Task: estimate the r2SCAN with half a core hole result for an O atom (neighbours Ga at 1.88 Å (which has 4 O), In at 2.03 Å (5 O), In at 2.11 Å (3 O); 3.15 Å from the defect) at an O vacancy (charge 0; the missing O was bonded to 1 In and 2 Ga; nearest metals In at 1.6 Å, Ga at 1.6 Å, Ga at 2.5 Å, Ga at 3.3 Å and Ga at 3.6 Å) in amorphous InGaZnO4 of low density (4.75 g/cm³) (1 eV broadening, energy scale calibrated to ZnO's measured peak) (remark: such values missed their lab check; a learned potential made the glass; includes a lasting rearrangement of the glass).
Answer: O K-edge absorption onset at a cross section of 0.25 Mb 531.42 eV, E_centroid (O K-edge XAS, 528–548 eV) 538.85 eV, 1st peak energy in O K-XANES (of 4 peaks) 533.8 eV, absorption peak position E_peak at the O K edge (peak 2 of 4) 536.9 eV, oxygen K-edge NEXAFS peak position (3rd peak out of 4) 541.1 eV and O K-edge XAS peak position (4th of 4 peaks) 544.6 eV

Task: estimate the DFT (LDA) result for wurtzite ZnO with Co on 16.7% of the cation sites (stress-free, one quasi-random Zn40Co8O48 cell) (remark: not checked against measurements).
Answer: lattice parameter a 3.180 Å and lattice constant c 5.150 Å

Q: What does DFT (PBEsol) give for RP-phase Sr4Zr3O10 (monodomain P21/c phase under (001) epitaxial strain of 0%, referred to ideal Ruddlesden-Popper axes a ≤ b, fixed-strain response at 0 K) (remark: not checked against measurements; the Ruddlesden-Popper cell can't hold tilts that may lower it)?
A: The avg. static dielectric constant κ is 30.3, the out-of-plane static κ is 22.3, the static dielectric constant along a is 34.3, the static permittivity εb is 34.3 and the c-axis static κ is 22.3.

Q: What does ωB97M-V/SMD//B3LYP-D4 give for the intermediate of the SnF3-OSn(OH)3 + H3PO4 reaction (SnO2 cluster model, Sn–O cleavage, in water) (3 further explicit waters, etchant at 1 mol/L, a path on which the metal first binds the new group; at this point: with the bond whole and a new group other than water on the metal)?
A: The Sn-O Wiberg bond order (bond to the leaving group) is 0.43, the IAO charge on the central Sn atom is 2.10 e and the IAO charge q(O) of the leaving atom is -0.85 e.

Q: What does r2SCAN+rVV10 give for cation-deficient wurtzite ZnO with 4.17% of cation sites vacant to compensate Si on 4.17% of cation sites (unstressed, one Zn44Si2O48 SQS, uniform polarity inversion across the flat-layer hexagonal state) (remark: not checked against measurements)?
A: The polarization reversal barrier is 96.8 meV per formula unit, the reaction energy of polarization switching, E_final − E_initial, without dopant rearrangement is 0.0 meV per formula unit and the ferroelectric polarization Ps along c, half of the total reversal 2P_s is 85.9 μC cm⁻².

Task: estimate the detailed balance with unit sticking on r2SCAN+rVV10//rev-vdW-DF2 result for a HN(CH3)2 surface species on ScSi(010) with Sc and Si in the topmost layer (axis lengths c < a < b) (remark: the same calculation in rev-vdW-DF2 missed its lab check on binding energies).
Answer: log10(k_des/s⁻¹) at 200 °C 4.0, log10(k_des/s⁻¹) at 300 °C 6.1 and log10(k_des/s⁻¹) at 400 °C 7.5

Q: What does DFT (PBEsol) give for Ag(111)-supported Nb6 cluster (adsorbed without reacting with the surface) (remark: the same calculation in r2SCAN+rVV10 missed its lab check)?
A: The heaped or upright form energy, taken relative to the flat-lying form is 0.41 eV.

Q: What does HSE06 ΔSCF on r2SCAN geometries give for Li on the In site in ZB InP (charge -2, atom: In with 4 P at 2.52 to 2.58 Å, 4.1 Å from the defect) (remark: such values missed their lab check, which had only other elements; one k-point can split like atoms by about 0.3 eV)?
A: The In 3d binding energy shift with respect to the pristine bulk is -0.59 eV.